Compound	System	Theory	Remark	E_f [CH4(g)/H2O(g)/H2(g) reference] [eV]	Shift in adsorption energy vs. the clean surface (positive if weaker) [eV]
CH2OH(ads) on CO-precovered Rh(111) with a CO areal density of 6.0 × 10^14 cm⁻²	lateral cell area: 1.01 nm²	optB88-vdW//rev-vdW-DF2	the same calculation in rev-vdW-DF2 missed its lab check on clean surfaces	0.57	-0.31